MgNi₂In (P4/mmm), neutral Ni vacancy, calculated in a cell of 32 atoms | HSE06 | density of states within about 0.4 eV of the Fermi level: 0.387 states/eV per atom
TaNbWMo (F-43m), neutral Ta vacancy, 32-atom cell, chemical potentials of the pure elements | PBEsol | defect formation energy: 5.0 eV